Calculated properties

CCSD(T)//ωB97X-D3(BJ) predicts that gaseous B(CF3)2 (name: bis(trifluoromethyl)boron) (remark: not checked against measurements) has an IP_vert of 10.53 eV, an ionization energy (adiabatic, cation rearranged) of 5.64 eV and an electron affinity (vertical) of 1.69 eV. hybrid DFT (HSE06) gives an Au substitutional on W (Au(W)) in tungstenite (tungsten disulfide) in P63/mmc, No. 194 (remark: spin-orbit coupling matters here, and is left out; less sure for a partly filled d or f shell; a charge may not be stable) a (+1/0) defect level above the top of the valence band of 0.11 eV and a donor ionization energy (+1/0) of 1.48 eV. DFT (r2SCAN) gives a Zn atom (bonded to 5 O at 1.99 to 2.29 Å) in amorphous In-Zn oxide (In:Zn = 1:2) (defect-free, quenched sample 6) (remark: such values missed their lab check; a learned potential made the glass; the sign means little, as η is near 1) a ⁶⁷Zn quadrupole coupling C_Q (eQV_zz/h) of 12.6 MHz and a quadrupole asymmetry parameter η of 0.90. r²SCAN+rVV10 predicts that a wurtzite Al0.67Sc0.33N(0001) film sandwiched between two Rh(111) electrodes under short-circuit boundary conditions (8 cation planes thick, ordered alloy with zigzag chains of the rarer cation, fcc Rh strained to fit the film, abrupt single-domain model, polarized from bottom to top, with one N moved from the film's outermost layer into the electrode at the bottom interface, one per 83 Å², neutral cell, planes counted from the interface that the polarization points away from) (remark: not checked against measurements) has a DOS(EF) of cation plane 1 of 0.032 per eV per cation, a DOS(EF) of cation plane 2 of 0.0046 per eV per cation, a DOS(EF) of cation plane 3 of 0.00051 per eV per cation, a DOS(EF) of cation plane 4 of 0.00011 per eV per cation, a DOS(EF) of cation plane 5 of 0.00030 per eV per cation and a DOS(EF) of cation plane 6 of 0.0013 per eV per cation. RPBE//r²SCAN+rVV10 gives the reaction NH3(g) → N(surface) + 3/2 H2(g) on Nb(110) surface carrying 19.6 adsorbed nitrogen atoms per nm², with no termination before adsorption (0.92 nm² cell) (remark: r2SCAN+rVV10 missed its lab check) an integral reaction energy at this coverage, averaged from zero coverage of -1.13 eV. harmonic transition-state theory on rev-vdW-DF2 predicts that the reaction MoO2(acac)2* → MoO(acac)2* + O* on Mo(110) precovered with 1.1 acac per nm² (1.75 nm² cell, acac: acetylacetonate) (remark: this method missed its lab check on clean surfaces' barriers; the saddle has no imaginary mode on a rigid slab; the search may have missed a lower arrangement of the layer; may be too fast, as any rise to the separated fragments isn't counted) has a log10 of the reactive sticking coefficient at 300 °C, neglecting site blocking by the layer of 0.0. PBEsol on HSE06 geometries gives an Al–F defect pair (Al(Si)–F(O)) in tetragonal hafnium silicate in I41/amd, No. 141 (charge -1, spin 1/2, about Cs symmetry, nucleus: Si with 4 O at 1.60 to 1.63 Å, 3.64 Å from the atom with the most spin, mean of 2 alike) (remark: this charge is never the stable one) a net spin within the atom's Voronoi cell of 0.009 electrons. self-consistent HSE06 on r²SCAN+rVV10 geometries gives a tetragonal P4mm BaTiO3(001) slab between two Ir-terminated IrAl(001) contacts held at the same potential (17 cation planes thick, ending in TiO2, CsCl-type IrAl strained to fit the film, abrupt single-domain model) (remark: the same calculation in HSE06 missed its lab check; the electrode is strained by up to 6.2%; carriers spilled into the film in r2SCAN+rVV10, so barriers and fields reflect a pinned band edge, not the interface; a hybrid is unreliable in the metal) an n-type SBH (polarization away from the interface) of 0.70 eV, an EC − EF at the interface that the polarisation points towards of -0.19 eV, a hole Schottky barrier height with polarization pointing away from the interface of 2.62 eV and a φBp at the interface where P points from the film into the electrode of 3.51 eV. optB86b-vdW on r²SCAN geometries predicts that a W substitutional on Al (W(Al)) in trigonal Ni-Al compound Ni2Al3 in P-3m1, No. 164 (the lowest of the inequivalent sites, rich limits set by the pure elements or spontaneous vacancies, ignoring other compounds) (remark: not checked against measurements) has a W impurity formation energy in the Ni-rich limit, referenced to bulk W of 1.50 eV and a W impurity formation energy in the Al-rich limit, referenced to bulk W of 2.53 eV. optB88-vdW//rev-vdW-DF2 gives Ir(acac)3* → Ir(CH3C(O)CC(CH3)O)(acac)2* + H* on C2H5-modified Ir(111) (C2H5 coverage 3.1 nm⁻²) (1.61 nm² cell, acac: acetylacetonate) (remark: the same calculation in rev-vdW-DF2 missed its lab check on clean surfaces' barriers; the barrier may be too high, as the path starts above the reactants' lowest state; any barrier to entering the layer is left out) an apparent activation barrier, referenced to the gas-phase reactant of -0.65 eV. hybrid DFT (HSE06) predicts that S on N's site next to Si on Al's site in wurtzite AlN in P63mc (charge +1, spin 1/2, about Cs symmetry, nucleus: Al with 4 N at 1.88 to 1.94 Å, 2.65 Å from the atom with the most spin, mean of 2 alike) (remark: the isotropic part lacks core polarization) has an isotropic component of the aluminum-27 hyperfine interaction of -12.8 MHz and a ²⁷Al anisotropic hyperfine constant b (A∥ = a + 2b) of 5.38 MHz. ωB97M-V/C-PCM//B3LYP-D4 predicts that the Si(OH)-Si bond at a vertex of a ten-atom silicon cage with H caps, as on Si(111), under aqueous H2O2/NH3 oxidation (3 further explicit waters, etchant at 1 mol/L, its parts already together, multistep oxidation) (remark: this method missed its lab check; rough, as its top isn't a saddle) has a Gibbs energy of activation at 25 °C taken as the largest increase from the reactants or any preceding minimum of 62.9 kJ/mol and a log10 k (Eyring, per bond, k in s⁻¹, 25 °C, 1 M preassociated etchant) of 1.8. harmonic transition-state theory on optB88-vdW//rev-vdW-DF2 predicts that the elementary step SiH2I2* → SiH2I* + I* on the Si termination of tetragonal MoSi2(112) at 6.5 nm⁻² Br precoverage (1.24 nm² cell) (remark: the same calculation in rev-vdW-DF2 missed its lab check on clean surfaces' barriers; the surface itself rearranges; the layer has a lower arrangement that the search missed; the barrier may be too high, as the path starts above the reactants' lowest state; the layer rearranges into a higher form than its reference, and a lower one may exist) has a log10 kf(200 °C) in s⁻¹ of -11.0, a log10 kf(300 °C) in s⁻¹ of -7.0 and a log10 kf(400 °C) in s⁻¹ of -4.1. RPBE//rev-vdW-DF2 gives the reaction Ti(N(CH3)2)4* → Ti(N(CH3)2)3* + N(CH3)2* on Si-terminated C54-TiSi2(111) precovered with 8.8 Si per nm² (1.82 nm² cell) (remark: the barrier may be far too high, as the path may not begin at the reactant's lowest pose; the search may have missed a lower arrangement of the layer) an apparent activation barrier, referenced to the gas-phase reactant of 1.16 eV. RPBE//rev-vdW-DF2 gives the elementary step H2O* → OH* + H* on the Si termination of tetragonal WSi2(112) at 14.5 nm⁻² O precoverage (1.24 nm² cell) (remark: the layer has a lower arrangement that the search missed; the surface itself rearranges; the layer rearranges into a higher form than its reference, and a lower one may exist; may include a further rebuilding of the surface; any barrier to entering the layer is left out; only an estimate, as no saddle converged) an apparent activation barrier, referenced to the gas-phase reactant of 0.80 eV. r²SCAN+rVV10 gives a top Hf atom (originally bonded to 6 F; already out on the surface, 6.3 Å from its lattice site) carrying 2 py (py = pyridine) on F-covered monoclinic HfO2(-111), 18.3 F atoms/nm² (in a rebuilt form of the surface, 1.31 nm² cell) (remark: crowded by its periodic images; the surface has many rebuilt forms, and lower ones may exist; the surface is metastable, as it has a lower form) a Bader atomic charge of Hf of 2.81 e, a total Bader charge of the ligands of 0.33 e, a Δz of the Hf atom (positive outward) of -0.19 Å, a shortest bond distance from the Hf atom to the surface of 2.11 Å and a number of remaining Hf–surface bonds of 3.